DFT results

A (101̄1) slab of hexagonal PtSn (Pt termination above Sn and, on the other side, Sn termination above Pt) was studied in r²SCAN, where its averaged surface energy E_surf equals 1.28 J m-2 and its mean tensile surface stress τ (in-plane average) equals 0.3 N/m.
Within r²SCAN+rVV10, a (201) slab of As₂Se₃ in C2/m, No. 12 (Se termination above Se and As) is found to have an outward shift δz of outer Se atoms with respect to mid-slab of -0.01 angstrom.
Within r²SCAN, a random solid solution of Ti₅Ge₀.₇₅Si₂.₂₅ in P6₃/mcm, No. 193 is found to have a ΔE_mix of -0.2 meV atom⁻¹, a ΔH_mix/[x(1 − x)] of -0.002 eV per shared site, a volumetric mass density of 4.78 g cm⁻³ and a V/V_Vegard − 1 of 0.0 %.
The (110) surface of TbPdGa2 in Cmcm (ending in 2 Ga over Pd) was studied in r²SCAN, where its workfunction equals 4.51 eV.